According to r²SCAN, ScMgZn₁₁ in C2/m has a V/N of 15.2 Å³/atom.
At the HSE level, BaLa₂VN₄ in Cmcm shows a calculated bandgap of 0.00 eV.